First-principles data

PBE0-D3(BJ)//ωB97X-D3(BJ) gives e + AsH(CF3) → CF3 + AsH+ + 2e (dissociative ionization, gas phase) (remark: not checked against measurements) a thermochemical threshold energy at 0 K of 12.07 eV.